First-principles data

* Pd5Zn2Si in Pbam, In substituting for Zn, 1 in 8: MACE-MPA-0 (machine-learned potential) ΔE_sub 0.15 eV
* HfPtSi in P21/m, neutral Pt vacancy (next to 6 Hf, 2 Pt and 4 Si), 36-atom cell, from the pure elements: HSE06 (remark: doubtful: it includes the strain energy of another functional's geometry) formation enthalpy 3.36 eV